Calculated properties

Formula & Space group & Functional & Volume [Å³ per atom] \\
\hline
Mo2As2O9 & Pbcn & r2SCANh & 13.7 \\